| Compound | Functional | Bond dissociation enthalpy (BDE) at 298 K [kJ mol⁻¹] |
|---|---|---|
| gas-phase reaction GeH2Cl2 → GeHCl2 + H | ωB97M(2)//PBE0-D3(BJ) | 341.6 |